When the insertion channel of the gas-phase SiF$_{2}$ + SiH$_{2}$Cl$_{2}$ reaction leading to SiHCl$_{2}$SiHF$_{2}$ is calculated with r2SCAN-D4//ωB97X-D3(BJ) (remark: the same calculation in ωB97M-V missed its lab check on activation energies), the activation enthalpy at 298 K (from separated reactants, singlet path) is 78.3 kJ/mol. We ran CCSD(T)//PBE0-D3(BJ) on the gas-phase reaction RuF3 + SiH4 → RuHF2 + SiH3F (remark: not checked against measurements; the reactants first form a complex; oxidative addition wasn't searched) and found that its activation enthalpy at 298 K (one step, from separated reactants) is -40.3 kJ/mol. We ran CCSD(T)//PBE0-D3(BJ) on the gas-phase reaction Ti(N(CH3)2)4 → TiH(N(CH3)2)3 + CH3NCH2 (remark: the same calculation in ωB97M-V missed its lab check on main-group barriers) and found that its activation enthalpy at 298 K (one step) is 194.8 kJ/mol. When the gas-phase reaction WO2Cl2 + H2 → WO2HCl + HCl is calculated with ωB97M-V//PBE0-D3(BJ) (remark: not checked against measurements), the activation enthalpy at 298 K (one step, from separated reactants) is 147.4 kJ/mol, the Gibbs energy of activation at 298 K and 1 bar (one step, from separated reactants) is 181 kJ/mol, the Gibbs energy of activation at 500 K and 1 bar (one step, from separated reactants) is 205 kJ/mol and the Gibbs energy of activation at 700 K and 1 bar (one step, from separated reactants) is 230 kJ/mol. When the gas-phase oxidative addition Ir(C2H4)(acac) + H2O → IrH(C2H4)(acac)(OH) (acac: acetylacetonate) is calculated with r2SCAN-D4//ωB97X-D3(BJ) (remark: the same calculation in ωB97M-V missed its lab check on activation energies), the activation enthalpy at 298 K (from separated reactants, singlet path) is -71.9 kJ/mol. We ran r2SCAN-D4//ωB97X-D3(BJ) on the gas-phase ligand exchange InCp + Al(CH3)3 → In(CH3) + Al(CH3)2Cp (remark: not checked against measurements; the saddle lies below the separated products; a lower saddle may exist) and found that its activation enthalpy at 298 K (from separated reactants, singlet path) is 92.3 kJ/mol. We ran r2SCAN-D4//ωB97X-D3(BJ) on the gas-phase oxidative addition RhCl(PF3)2 + HCl → RhHCl2(PF3)2 (remark: the same calculation in ωB97M-V missed its lab check on activation energies) and found that its activation enthalpy at 298 K (from separated reactants, singlet path) is -39.1 kJ/mol. When the gas-phase reaction SiHMe3 + H2O → SiHMe2(OH) + CH4 is calculated with PBE0-D3(BJ) (remark: not checked against measurements; the barrier from the reactants' complex may be much higher), the activation enthalpy at 298 K (one step, from separated reactants) is 181.7 kJ/mol and the activation entropy at 298 K and 1 bar (one step, from separated reactants) is -140 J/(mol K). We ran CCSD(T)//PBE0-D3(BJ) on the gas-phase reaction SnCl3(NEt2) → SnCl3(NHEt) + C2H4 (remark: not checked against measurements) and found that its activation enthalpy at 298 K (one step) is 272.1 kJ/mol. When the gas-phase reaction Al(EtCp)(CH3)2 → Al(cyclo[C(CH2CH2)CHCHCHCH])(CH3) + CH4 is calculated with CCSD(T)//PBE0-D3(BJ) (remark: the same calculation in ωB97M-V missed its lab check on main-group barriers), the activation enthalpy at 298 K (one step) is 212.1 kJ/mol. We ran ωB97M(2)//PBE0-D3(BJ) on the gas-phase reaction Ge(OiPr)4 → Ge(OH)(OiPr)3 + propene (remark: not checked against measurements) and found that its activation enthalpy at 298 K (one step) is 244.2 kJ/mol. When the reaction of SiHCl$_{3}$ with HCl to form SiCl$_{4}$ and H$_{2}$ in the gas phase is calculated with PBE0-D3(BJ)//ωB97X-D3(BJ) (remark: the same calculation in ωB97M-V missed its lab check on activation energies), the activation enthalpy at 298 K (from separated reactants, singlet path) is 158.5 kJ/mol. When the gas-phase reaction SbH2(NEtMe) → SbH2(NHMe) + C2H4 is calculated with PBE0-D3(BJ) (remark: not checked against measurements), the activation enthalpy at 298 K (one step) is 251.1 kJ/mol and the activation entropy at 298 K and 1 bar (one step) is 0 J/(mol K). We ran PBE0-D3(BJ)//ωB97M-V on the gas-phase reaction Al(Me-amd)(CH3)2 → AlH(CH3)2 + CH3NC(CH3)NCH2 (Me-amd: N,N'-dimethylacetamidinate) (remark: the same calculation in ωB97M-V missed its lab check on main-group barriers; the saddle lies below the separated products; a bond opens before this saddle, over an unknown barrier) and found that its activation enthalpy at 298 K (one step) is 198.7 kJ/mol. When the gas-phase reaction SbH2(iBu) → SbH3 + Me2C=CH2 is calculated with PBE0-D3(BJ) (remark: not checked against measurements), the activation enthalpy at 298 K (one step) is 227.5 kJ/mol and the activation entropy at 298 K and 1 bar (one step) is 0 J/(mol K). We ran r2SCAN-D4//ωB97X-D3(BJ) on Pt(CH$_{3}$)$_{2}$(CO) + Si$_{2}$H$_{6}$ → Pt(SiH$_{3}$)$_{2}$(CH$_{3}$)$_{2}$(CO) (gas phase, oxidative addition) (remark: the same calculation in ωB97M-V missed its lab check on activation energies) and found that its activation enthalpy at 298 K (from separated reactants, singlet path) is -56.2 kJ/mol. We ran PW6B95-D3(BJ)//ωB97X-D3(BJ) on gas-phase ligand exchange between HfCl$_{4}$ and SiH(CH$_{3}$)$_{3}$ to form HfHCl$_{3}$ and SiCl(CH$_{3}$)$_{3}$ (remark: not checked against measurements) and found that its activation enthalpy at 298 K (from separated reactants, singlet path) is 86.3 kJ/mol. When the gas-phase protolysis AlH(CH3)2 + HI → AlH(CH3)I + CH4 is calculated with CCSD(T)//ωB97X-D3(BJ) (remark: the same calculation in ωB97M-V missed its lab check on activation energies; its basis overbinds saddles with such heavy atoms, so the barrier is probably too low), the activation enthalpy at 298 K (from separated reactants, singlet path) is 6.9 kJ/mol. When the gas-phase reaction AsH2Me → AsH + CH4 is calculated with ωB97M(2)//PBE0-D3(BJ) (remark: not checked against measurements; the products need a change of spin), the activation enthalpy at 298 K (one step) is 206.7 kJ/mol. When the gas-phase protolysis Ni(acac)2 + HCl → Ni(acac)Cl + Hacac (Hacac: acetylacetone (enol), acac: acetylacetonate) is calculated with ωB97M-V//ωB97X-D3(BJ) (ωB97X-V for some structures) (remark: this method missed its lab check on activation energies; the saddle lies below the separated products; a ground state's spin is unsure), the activation enthalpy at 298 K (from separated reactants, triplet path) is -17.4 kJ/mol. When the gas-phase protolysis MoH2Cp2 + HI → MoH2CpI + CpH is calculated with PW6B95-D3(BJ)//ωB97X-D3(BJ) (remark: the same calculation in ωB97M-V missed its lab check on activation energies; the saddle lies below the separated products), the activation enthalpy at 298 K (from separated reactants, singlet path) is 82.4 kJ/mol. When the gas-phase reaction C6H5NH2 + cyclo[NHSiH2NHSiH2] → C6H5NHSiH2NHSiH2NH2 (second reactant: a molecular model of a silazane ring of two Si; surface modeled: silicon nitride) is calculated with PBE0-D3(BJ)//ωB97X-D3(BJ) (remark: not checked against measurements; a structure keeps a stray imaginary mode), the activation enthalpy at 298 K (from separated reactants, singlet path) is 53.1 kJ/mol. We ran r2SCAN-D4//ωB97X-D3(BJ) on the gas-phase silylation Ta(CH3)3Cl2 + SiH4 → Ta(SiH3)(CH3)3Cl + HCl (remark: not checked against measurements; the saddle lies below the separated products) and found that its activation enthalpy at 298 K (from separated reactants, singlet path) is 182.2 kJ/mol. When the gas-phase reaction SiH3(NMe2) → SiH4 + MeN=CH2 is calculated with ωB97M(2)//PBE0-D3(BJ) (remark: not checked against measurements), the activation enthalpy at 298 K (one step) is 333.4 kJ/mol.